First-principles data

Compound & Case & Functional & Remark & Nuclear quadrupole coupling constant C_Q of ¹⁷O [MHz] \\
\hline
a-InGaZnO$_{4}$ (low density, 5.24 g/cc) & O atom (bonded to 1 In, 1 Ga and 1 Zn; 3.14 Å from the defect) at interstitial H (charge +1; as a hydroxyl; nearest metals Ga at 2.4 Å, In at 2.6 Å, Zn at 3.2 Å, Zn at 3.4 Å and Ga at 3.8 Å) & HSE06 on r2SCAN geometries & such values missed their lab check; a learned potential made the glass; the structure isn't a minimum in HSE06 & 4.12 \\